DFT results

formula	symmetry	functional	remark	highest Γ-point phonon frequency [cm^-1]
ZrPt7Si2	I4/mmm	GGA-PBEsol	without LO-TO splitting	415
AlFeRuTa	F-43m	PET-OMat-S+D3(BJ) (machine-learned potential)	without LO-TO splitting	328
LiBa2AlS4	P21/m	GGA-PBEsol	without LO-TO splitting	463
ZnRhSc2	Fm-3m	PET-MAD-S 1.6 (machine-learned potential)	without LO-TO splitting	249
ScMgS2	R-3m	GGA-PBEsol	without LO-TO splitting	309
W3CrB4	Imm2	SevenNet-0 (machine-learned potential)	without LO-TO splitting	589
Al5Co6Ti	Cmmm	MACE-MPA-0 (machine-learned potential)	without LO-TO splitting	377
Sn3Pb3SeTe5	P2/m	MACE-MPA-0 (machine-learned potential)	without LO-TO splitting	141
Al5GaCo6	Cmmm	MACE-MPA-0 (machine-learned potential)	without LO-TO splitting	370
Cu4AuSc5	P4/mmm	GGA-PBEsol	without LO-TO splitting	249
Ga5Co4Mn	P4/mmm	MACE-MPA-0 (machine-learned potential)	without LO-TO splitting	226
AgGdMg	P-62m	GGA-PBEsol	not the ground state; without LO-TO splitting	251